Calculated properties

formula, space group, method, result, experiment
KCO2N6, P-1, r2SCAN with spin–orbit coupling, valence spin splitting 0.00 meV; valence spin splitting coefficient α 0.00 eV Å; conduction spin splitting 0.00 meV; conduction spin splitting coefficient α 0.00 eV Å, -
Ta2NbW, P4/mmm, r2SCAN, resistivity times mean free path along worst axis 5.20 ×10⁻¹⁶ Ω m², -
C₇H₉CuMo₃N₅O₁₀, No. 11, r2SCAN+rVV10 shifted to the HSE06 gap, onset of direct absorption at 1 per μm 3.03 eV; calculated onset above band gap 0.31 eV; onset of direct absorption at 10 per μm 4.36 eV; direct absorption at 589 nm 0.00 per μm; efficiency of an ideal solar cell 0.5 μm thick by direct absorption 3.4 %, -
BaSr2ZrO5, Immm, HSE06, calculated band gap 4.57 eV, -
TlBiCdTe3, P21/m, r2SCAN+rVV10, mean Bader charge (Tl) 0.49 e; mean Bader charge (Bi) 0.81 e; mean Bader charge (Cd) 0.53 e; mean Bader charge (Te) -0.61 e, -
LaNiPdAl5, Imm2, r2SCAN, absorption of a small sphere in water (400 to 700 nm) 14 μm²/μm³; absorption of a small sphere in water (700 to 1350 nm) 6.0 μm²/μm³, -
intermetallic CrMn₂Pt, No. 123, r2SCAN, mean interband ε2 from 800 to 2500 nm 15, -
intermetallic Rh₅Ir₆Cu, No. 71, r2SCAN, permittivity at 633 nm (ε1) -32; permittivity at 633 nm (ε2) 35, -
NH₄Eu(SO₄)₂, No. 14, r2SCAN+rVV10, formation energy -1.61 eV per atom, -
MnIn2IO8, Cmmm, r2SCAN, "sizes of spin moments (with spin-orbit coupling, Mn) 3.21 μB", -
Ba₃Ge₂B₆O₁₆, No. 2, r2SCAN, electron density of states mass 0.65 m_e; effective density of conduction states at 300 K 1.3e+19 per cm³; distance to the next conduction band 0.92 eV; hole mass 7.9 m_e; hole density of states mass 8.2 m_e; effective density of valence states at 300 K 5.9e+20 per cm³, -
intermetallic YNi₂Ga, No. 194, r2SCAN, nearest neighbours (Ni–Ga) 2.43 Å; nearest neighbours (Y–Ni) 2.75 Å, -
RbFe(SO4)2, C2/m, r2SCAN+U, "electrons per atom (filled shells, O 2p) 4.9; band centre from the valence band top (filled shells, O 2p) -2.89 eV", -
calcium nickel zinc arsenide (Ca₂Ni₃ZnAs₄), No. 115, r2SCAN, width of hyperbolic range 0.00 eV; mean interband ε2 from 800 to 2500 nm 29, -
ScSeI, No. 59, r2SCAN+rVV10 shifted to the HSE06 gap, refractive index at long wavelengths 2.49; electronic permittivity 6.19; refractive index at 589 nm 2.76; birefringence at long wavelengths 0.153; birefringence at 589 nm 0.255; onset of direct absorption at 1 per μm 2.59 eV, -
Rb3Pb2NiF9, P-3m1, HSE06, sizes of the largest moments within atomic spheres (Ni) 1.75 μB, -
ScMg₂CBi, No. 123, HSE06, calculated band gap 0.00 eV, -
rubidium uranium oxide (RbUO₃), No. 221, r2SCAN+U shifted to the HSE06 gap, onset of direct absorption at 10 per μm 4.96 eV; direct absorption at 589 nm 0.00 per μm; efficiency of an ideal solar cell 0.5 μm thick by direct absorption 0.0 %, -
gadolinium rhodium silicide (GdRhSi), No. 62, r2SCAN, elastic constant (C11) 224 GPa; elastic constant (C12) 78.5 GPa; elastic constant (C13) 104 GPa; elastic constant (C22) 209 GPa; elastic constant (C23) 105 GPa; elastic constant (C33) 123 GPa, -
lanthanum copper silicide (LaCuSi), No. 71, r2SCAN, colour CIELAB (L*) 74; colour CIELAB (a*) -4; colour CIELAB (b*) 3; colour CIELAB (C*) 5, -
intermetallic Sc₆Ni₅, No. 71, r2SCAN, shear modulus 40.1 GPa; Young's modulus 106 GPa; Poisson ratio 0.32; density 5.08 g/cm³; hydrostatic bulk modulus 99.0 GPa; universal anisotropy index 0.17, -
intermetallic MgCuAu₁₄, No. 123, r2SCAN, mean Bader charge (Mg) 1.65 e; mean Bader charge (Cu) 0.44 e; mean Bader charge (Au) -0.15 e, -
ordered Rb₀.₅K₀.₂₅Na₀.₂₅I, No. 10, r2SCAN+rVV10 shifted to the HSE06 gap, onset of direct absorption at 1 per μm 4.79 eV; calculated onset above band gap 0.02 eV; onset of direct absorption at 10 per μm 5.65 eV; direct absorption at 589 nm 0.00 per μm; efficiency of an ideal solar cell 0.5 μm thick by direct absorption 0.0 %, -
rhombohedral ScF₃, No. 167, r2SCAN, energy above hull 0.0 meV/atom; cohesive energy 5.92 eV/atom; density 2.66 g/cm³, density 2.62 g/cm³; ScF3 (Pm-3m): cohesive energy 5.86 eV per atom (heats of formation)
intermetallic Y₁₂Cu₆Bi, No. 204, r2SCAN, states at the Fermi level 0.86 per eV per atom, -
chromium tin telluride (CrSnTe₄), No. 74, r2SCAN+rVV10, volume 30.1 Å³ per atom, -
intermetallic Ti₂NbRh₃, No. 123, r2SCAN, mean Bader basin volume (Ti) 9.2 Å³; mean Bader basin volume (Nb) 14.7 Å³; mean Bader basin volume (Rh) 19.1 Å³, -
La4PdAu, P4/mcc, r2SCAN, magnetic moment 0.00 μB per atom, -
thallium calcium nickel fluoride (Tl₃CaNi₂F₉), No. 164, HSE06, calculated band gap 5.09 eV, -
AlC₃NH₈Cl₂, No. 2, r2SCAN+rVV10, elastic constant (C24) -0.6 GPa; elastic constant (C25) 0.1 GPa; elastic constant (C26) 0.2 GPa; elastic constant (C34) 0.8 GPa; elastic constant (C35) -0.6 GPa; elastic constant (C36) 0.7 GPa, -
scandium vanadium oxide (Sc₂V₂O₇), No. 2, r2SCAN+U, elastic constant (C45) -7.5 GPa; elastic constant (C46) -4.4 GPa; elastic constant (C56) 0.3 GPa, -
potassium vanadium oxide (K₃VO₄), No. 121, r2SCAN, bulk over shear modulus 4.01; longitudinal sound speed 4.58 km/s; transverse sound speed 1.98 km/s; mean sound speed 2.24 km/s; Debye temperature 245 K; minimum lattice thermal conductivity 0.64 W/(m K), -